| formula | space group | case | theory | remark | result |
|---|---|---|---|---|---|
| triclinic TeSe3O | P1, No. 1 | biaxially strained by -1% in the (010) plane | r²SCAN50 | - | V/N 28 A^3/atom |
| tetragonal LaY2O4I | P4/mmm, No. 123 | same cell size and shape as LaSb2O4I | HSE | - | calculated band gap 3.1 eV |
| MgLaLuSiO6 | R3 | - | r²SCAN+D4 | without LO-TO splitting | highest phonon wavenumber at q = 0 (without LO–TO splitting) 771 cm^-1 |
| Y4TeSe3F4 | Cm | - | GGA-PBEsol | doubtful | effective mass of electrons 0.49 m_e |